Relaxed structures from a DFT study of a neutral Sb atom on Si's site in clean Si(001)-2×1, strained by +3.0% in its plane

They can include metastable forms and reference structures, such as a clean host or a free molecule. Learned potentials proposed many of the starting structures, and made any amorphous part.

A slab (H32SbSi223, net moment 1 μB), relaxed in r2SCAN+rVV10 with the first 64 atoms held:
256
Lattice="15.836 0 0 0 15.836 0 0 0 30" pbc="T T F"
H 1.154 1.98 6
H 2.805 1.98 6
H 5.113 1.98 6
H 6.764 1.98 6
H 9.072 1.98 6
H 10.723 1.98 6
H 13.031 1.98 6
H 14.682 1.98 6
H 1.154 5.939 6
H 2.805 5.939 6
H 5.113 5.939 6
H 6.764 5.939 6
H 9.072 5.939 6
H 10.723 5.939 6
H 13.031 5.939 6
H 14.682 5.939 6
H 1.154 9.898 6
H 2.805 9.898 6
H 5.113 9.898 6
H 6.764 9.898 6
H 9.072 9.898 6
H 10.723 9.898 6
H 13.031 9.898 6
H 14.682 9.898 6
H 1.154 13.857 6
H 2.805 13.857 6
H 5.113 13.857 6
H 6.764 13.857 6
H 9.072 13.857 6
H 10.723 13.857 6
H 13.031 13.857 6
H 14.682 13.857 6
Si 0 1.98 6.942
Si 3.959 1.98 6.942
Si 7.918 1.98 6.942
Si 11.877 1.98 6.942
Si 0 5.939 6.942
Si 3.959 5.939 6.942
Si 7.918 5.939 6.942
Si 11.877 5.939 6.942
Si 0 9.898 6.942
Si 3.959 9.898 6.942
Si 7.918 9.898 6.942
Si 11.877 9.898 6.942
Si 0 13.857 6.942
Si 3.959 13.857 6.942
Si 7.918 13.857 6.942
Si 11.877 13.857 6.942
Si 0 0 8.273
Si 3.959 0 8.273
Si 7.918 0 8.273
Si 11.877 0 8.273
Si 0 3.959 8.273
Si 3.959 3.959 8.273
Si 7.918 3.959 8.273
Si 11.877 3.959 8.273
Si 0 7.918 8.273
Si 3.959 7.918 8.273
Si 7.918 7.918 8.273
Si 11.877 7.918 8.273
Si 0 11.877 8.273
Si 3.959 11.877 8.273
Si 7.918 11.877 8.273
Si 11.877 11.877 8.273
Si 1.98 0 9.597
Si 5.939 0 9.604
Si 9.897 0 9.597
Si 13.857 0 9.602
Si 1.979 3.958 9.597
Si 5.938 3.959 9.605
Si 9.897 3.958 9.598
Si 13.856 3.958 9.604
Si 1.98 7.918 9.597
Si 5.939 7.918 9.604
Si 9.898 7.918 9.598
Si 13.857 7.918 9.604
Si 1.979 11.878 9.597
Si 5.938 11.878 9.605
Si 9.897 11.878 9.597
Si 13.856 11.878 9.604
Si 1.979 1.979 10.922
Si 5.939 1.979 10.935
Si 9.898 1.979 10.923
Si 13.856 1.977 10.933
Si 1.979 5.938 10.922
Si 5.939 5.939 10.935
Si 9.898 5.938 10.922
Si 13.856 5.939 10.934
Si 1.979 9.898 10.922
Si 5.939 9.898 10.936
Si 9.898 9.898 10.923
Si 13.856 9.898 10.935
Si 1.979 13.857 10.923
Si 5.939 13.857 10.936
Si 9.898 13.857 10.923
Si 13.856 13.858 10.933
Si 0.006 1.976 12.255
Si 3.951 1.978 12.257
Si 7.925 1.977 12.258
Si 11.871 1.976 12.255
Si 0.007 5.938 12.256
Si 3.951 5.938 12.256
Si 7.926 5.938 12.257
Si 11.87 5.938 12.257
Si 0.007 9.898 12.257
Si 3.951 9.9 12.257
Si 7.926 9.899 12.257
Si 11.87 9.9 12.257
Si 0.007 13.859 12.255
Si 3.951 13.858 12.257
Si 7.926 13.858 12.258
Si 11.871 13.859 12.256
Si 0.008 -0.001 13.589
Si 3.945 0 13.588
Si 7.927 0 13.59
Si 11.864 -0.001 13.588
Si 0.009 3.955 13.58
Si 3.95 3.958 13.585
Si 7.932 3.957 13.584
Si 11.872 3.956 13.581
Si 0.006 7.918 13.585
Si 3.943 7.919 13.582
Si 7.929 7.918 13.585
Si 11.866 7.919 13.584
Si 0.009 11.88 13.582
Si 3.95 11.879 13.587
Si 7.933 11.878 13.586
Si 11.874 11.881 13.584
Si 1.977 0 14.942
Si 5.934 0 14.892
Si 9.895 0 14.944
Si 13.853 -0.001 14.892
Si 1.976 3.95 14.93
Si 9.905 3.949 14.93
Si 5.941 3.954 14.888
Si 13.86 3.957 14.888
Si 1.975 7.918 14.937
Si 5.934 7.918 14.883
Si 9.897 7.918 14.938
Si 13.852 7.919 14.892
Si 1.977 11.886 14.933
Si 5.943 11.882 14.89
Si 9.907 11.886 14.935
Si 13.862 11.879 14.893
Si 5.938 1.978 16.213
Si 13.854 1.979 16.208
Si 5.939 5.94 16.199
Si 13.853 5.937 16.205
Si 5.941 9.896 16.201
Si 13.857 9.899 16.211
Si 5.94 13.858 16.214
Si 13.858 13.857 16.212
Si 1.977 1.979 16.282
Si 9.898 1.98 16.283
Si 1.962 5.929 16.264
Si 9.913 5.928 16.264
Si 1.965 9.907 16.267
Si 9.915 9.907 16.268
Si 1.98 13.858 16.285
Si 9.9 13.857 16.287
Si 3.984 5.904 17.545
Si 7.892 5.906 17.546
Si 3.988 9.932 17.547
Si 7.893 9.93 17.55
Si 3.996 1.975 17.577
Si 7.878 1.976 17.576
Si 11.916 1.982 17.575
Si 15.794 1.978 17.571
Si 11.918 5.932 17.577
Si 15.79 5.936 17.572
Si 11.921 9.899 17.581
Si 15.795 9.9 17.58
Si 4 13.86 17.578
Si 7.879 13.862 17.579
Si 11.919 13.857 17.579
Si 15.799 13.859 17.579
Si 3.878 7.917 18.794
Si 8.046 7.916 18.794
Si 4.029 0 18.913
Si 7.89 0.003 18.913
Si 11.942 0.004 18.901
Si 15.802 0.004 18.906
Si 3.984 3.951 18.915
Si 7.858 3.951 18.911
Si 11.908 3.957 18.909
Si 15.753 3.957 18.897
Si 11.957 7.912 18.903
Si 15.781 7.915 18.903
Si 3.99 11.885 18.916
Si 7.859 11.885 18.915
Si 11.911 11.879 18.909
Si 15.77 11.88 18.909
Si 2.001 0.01 20.124
Si 9.925 0.002 20.127
Si 1.939 3.955 20.109
Si 9.877 3.951 20.128
Si 1.958 7.91 20.14
Si 1.958 11.884 20.129
Si 9.881 11.885 20.129
Si 9.964 7.914 20.157
Si 13.875 0.011 20.34
Si 5.918 3.914 20.35
Si 13.837 11.878 20.349
Si 5.966 0.004 20.355
Si 13.83 3.957 20.353
Sb 5.969 7.911 20.38
Si 13.874 7.906 20.351
Si 5.919 11.921 20.357
Si 1.971 1.987 21.41
Si 9.901 1.976 21.416
Si 1.976 5.92 21.41
Si 9.896 5.919 21.423
Si 2 9.909 21.416
Si 9.898 9.912 21.419
Si 1.995 13.862 21.418
Si 9.901 13.862 21.414
Si 5.954 1.962 21.748
Si 13.848 1.98 21.73
Si 13.851 5.931 21.736
Si 13.831 9.89 21.714
Si 5.959 13.884 21.747
Si 13.827 13.869 21.708
Si 5.947 5.761 21.876
Si 5.953 10.06 21.873
Si 3.832 1.901 22.922
Si 11.752 1.885 22.928
Si 0.114 2.093 22.928
Si 8.061 2.071 22.941
Si 0.122 5.819 22.937
Si 11.748 6.014 22.934
Si 11.744 9.814 22.933
Si 0.105 9.904 22.889
Si 8.064 13.77 22.938
Si 0.093 13.851 22.884
Si 3.844 13.956 22.922
Si 11.747 13.959 22.928
Si 8.088 5.811 22.986
Si 3.802 5.993 22.96
Si 3.815 9.818 22.962
Si 8.092 10.017 22.981
Si 1.02 0.047 23.618
Si 8.936 0.002 23.619
Si 10.887 3.945 23.633
Si 1.031 7.867 23.625
Si 8.91 7.914 23.64
Si 10.892 11.891 23.623
Si 2.909 3.935 23.657
Si 3.126 11.897 23.795
Si 0.838 11.884 23.94
Si 3.239 0.013 24.249
Si 11.163 0.005 24.296
Si 0.682 3.949 24.326
Si 8.667 3.927 24.344
Si 3.25 7.902 24.289
Si 11.144 7.914 24.27
Si 8.673 11.907 24.331

A slab (H32SbSi223, net moment 1 μB), relaxed in r2SCAN+rVV10 with the first 64 atoms held:
256
Lattice="15.836 0 0 0 15.836 0 0 0 30" pbc="T T F"
H 1.154 1.98 6
H 2.805 1.98 6
H 5.113 1.98 6
H 6.764 1.98 6
H 9.072 1.98 6
H 10.723 1.98 6
H 13.031 1.98 6
H 14.682 1.98 6
H 1.154 5.939 6
H 2.805 5.939 6
H 5.113 5.939 6
H 6.764 5.939 6
H 9.072 5.939 6
H 10.723 5.939 6
H 13.031 5.939 6
H 14.682 5.939 6
H 1.154 9.898 6
H 2.805 9.898 6
H 5.113 9.898 6
H 6.764 9.898 6
H 9.072 9.898 6
H 10.723 9.898 6
H 13.031 9.898 6
H 14.682 9.898 6
H 1.154 13.857 6
H 2.805 13.857 6
H 5.113 13.857 6
H 6.764 13.857 6
H 9.072 13.857 6
H 10.723 13.857 6
H 13.031 13.857 6
H 14.682 13.857 6
Si 0 1.98 6.942
Si 3.959 1.98 6.942
Si 7.918 1.98 6.942
Si 11.877 1.98 6.942
Si 0 5.939 6.942
Si 3.959 5.939 6.942
Si 7.918 5.939 6.942
Si 11.877 5.939 6.942
Si 0 9.898 6.942
Si 3.959 9.898 6.942
Si 7.918 9.898 6.942
Si 11.877 9.898 6.942
Si 0 13.857 6.942
Si 3.959 13.857 6.942
Si 7.918 13.857 6.942
Si 11.877 13.857 6.942
Si 0 0 8.273
Si 3.959 0 8.273
Si 7.918 0 8.273
Si 11.877 0 8.273
Si 0 3.959 8.273
Si 3.959 3.959 8.273
Si 7.918 3.959 8.273
Si 11.877 3.959 8.273
Si 0 7.918 8.273
Si 3.959 7.918 8.273
Si 7.918 7.918 8.273
Si 11.877 7.918 8.273
Si 0 11.877 8.273
Si 3.959 11.877 8.273
Si 7.918 11.877 8.273
Si 11.877 11.877 8.273
Si 1.98 0 9.599
Si 5.938 0 9.605
Si 9.898 0 9.598
Si 13.857 0 9.607
Si 5.933 3.942 9.597
Si 9.902 3.943 9.59
Si 1.979 3.957 9.6
Si 13.857 3.957 9.608
Si 1.98 7.918 9.601
Si 5.941 7.918 9.603
Si 9.895 7.918 9.596
Si 13.857 7.918 9.609
Si 1.979 11.88 9.6
Si 5.933 11.894 9.597
Si 9.902 11.893 9.59
Si 13.857 11.879 9.608
Si 1.978 1.978 10.927
Si 5.935 1.973 10.945
Si 9.901 1.973 10.932
Si 13.859 1.977 10.941
Si 1.975 5.937 10.925
Si 5.907 5.924 10.916
Si 9.928 5.924 10.903
Si 13.861 5.937 10.94
Si 1.975 9.899 10.926
Si 5.908 9.912 10.917
Si 9.928 9.912 10.904
Si 13.861 9.899 10.94
Si 1.978 13.858 10.928
Si 5.935 13.862 10.946
Si 9.901 13.862 10.932
Si 13.859 13.858 10.942
Si 7.925 5.778 12.162
Si 7.925 10.058 12.163
Si 0.008 1.977 12.266
Si 3.947 1.975 12.266
Si 7.926 1.957 12.264
Si 11.873 1.975 12.267
Si 0.008 5.936 12.269
Si 3.94 5.928 12.271
Si 11.878 5.929 12.272
Si 0.008 9.9 12.27
Si 3.941 9.909 12.272
Si 11.879 9.909 12.273
Si 0.009 13.858 12.267
Si 3.947 13.861 12.267
Si 7.926 13.878 12.264
Si 11.873 13.86 12.267
Si 0.009 -0.001 13.6
Si 3.942 0 13.601
Si 7.927 0 13.61
Si 11.866 -0.001 13.602
Si 7.931 3.91 13.618
Si 0.014 3.956 13.596
Si 3.942 3.951 13.601
Si 11.877 3.951 13.601
Si 0.009 7.918 13.597
Si 3.894 7.919 13.586
Sb 7.928 7.918 13.614
Si 11.912 7.919 13.589
Si 0.015 11.88 13.598
Si 3.943 11.886 13.603
Si 7.933 11.925 13.62
Si 11.878 11.886 13.604
Si 5.93 0 14.907
Si 13.855 -0.001 14.906
Si 5.929 3.95 14.907
Si 13.866 3.955 14.906
Si 13.876 7.919 14.917
Si 5.931 11.886 14.909
Si 13.868 11.881 14.91
Si 1.975 0 14.957
Si 9.899 0 14.959
Si 1.977 3.955 14.959
Si 9.912 3.95 14.957
Si 1.954 7.918 14.968
Si 5.766 7.918 15.027
Si 1.978 11.881 14.962
Si 9.914 11.886 14.961
Si 10.064 7.919 15.081
Si 5.935 1.974 16.233
Si 13.856 1.977 16.225
Si 13.859 5.933 16.226
Si 13.863 9.903 16.231
Si 5.938 13.862 16.234
Si 13.86 13.859 16.23
Si 1.977 1.977 16.3
Si 9.9 1.976 16.306
Si 1.974 5.933 16.302
Si 5.922 5.905 16.264
Si 9.915 5.903 16.338
Si 1.977 9.903 16.305
Si 5.924 9.931 16.265
Si 9.917 9.932 16.342
Si 1.979 13.86 16.303
Si 9.901 13.861 16.31
Si 3.993 1.977 17.597
Si 7.878 1.978 17.593
Si 11.921 1.981 17.595
Si 15.794 1.978 17.591
Si 3.978 5.928 17.618
Si 7.879 5.941 17.606
Si 11.937 5.923 17.616
Si 15.794 5.937 17.596
Si 3.981 9.909 17.619
Si 7.88 9.895 17.611
Si 11.94 9.908 17.62
Si 15.799 9.899 17.603
Si 3.996 13.858 17.598
Si 7.879 13.86 17.597
Si 11.924 13.858 17.599
Si 15.799 13.86 17.598
Si 4.029 0 18.928
Si 7.889 0.003 18.926
Si 11.944 0.004 18.922
Si 15.802 0.004 18.927
Si 3.985 3.948 18.939
Si 11.913 3.947 18.941
Si 7.852 3.954 18.925
Si 15.756 3.955 18.919
Si 4.027 7.918 18.934
Si 7.89 7.916 18.936
Si 11.947 7.913 18.928
Si 15.802 7.914 18.927
Si 3.99 11.888 18.94
Si 7.852 11.883 18.93
Si 11.916 11.888 18.941
Si 15.773 11.882 18.929
Si 2.002 0.011 20.142
Si 9.924 0.002 20.14
Si 1.939 3.955 20.13
Si 9.872 3.957 20.145
Si 1.999 7.908 20.145
Si 9.927 7.915 20.146
Si 9.876 11.879 20.146
Si 1.958 11.883 20.15
Si 5.966 0.005 20.368
Si 13.877 0.012 20.366
Si 5.918 3.957 20.37
Si 13.835 3.954 20.379
Si 5.964 7.913 20.373
Si 13.879 7.906 20.369
Si 5.919 11.879 20.377
Si 13.842 11.882 20.375
Si 1.972 1.986 21.427
Si 9.898 1.978 21.428
Si 1.973 5.927 21.424
Si 9.899 5.935 21.429
Si 1.998 9.899 21.43
Si 9.9 9.897 21.425
Si 1.996 13.862 21.434
Si 9.899 13.861 21.425
Si 5.954 1.981 21.747
Si 5.952 5.933 21.747
Si 5.958 9.891 21.745
Si 13.83 9.89 21.733
Si 5.959 13.866 21.745
Si 13.83 13.868 21.736
Si 13.851 1.981 21.759
Si 13.85 5.932 21.756
Si 3.841 1.906 22.928
Si 11.744 1.889 22.944
Si 8.053 2.071 22.944
Si 0.123 5.818 22.948
Si 8.053 5.844 22.944
Si 3.839 6.01 22.926
Si 11.745 6.026 22.944
Si 3.851 9.8 22.927
Si 11.74 9.802 22.944
Si 0.104 9.906 22.902
Si 8.057 9.985 22.94
Si 8.056 13.77 22.941
Si 0.102 13.851 22.907
Si 3.853 13.956 22.928
Si 11.739 13.955 22.944
Si 0.123 2.096 22.952
Si 1.03 0.048 23.635
Si 8.925 0.003 23.629
Si 2.941 3.958 23.638
Si 10.873 3.958 23.629
Si 1.03 7.868 23.626
Si 8.924 7.914 23.625
Si 10.878 11.878 23.621
Si 3.15 11.878 23.759
Si 0.862 11.877 23.947
Si 3.252 0.015 24.256
Si 11.153 0.005 24.307
Si 0.715 3.958 24.333
Si 8.645 3.958 24.303
Si 3.249 7.903 24.253
Si 11.152 7.914 24.303
Si 8.651 11.877 24.291
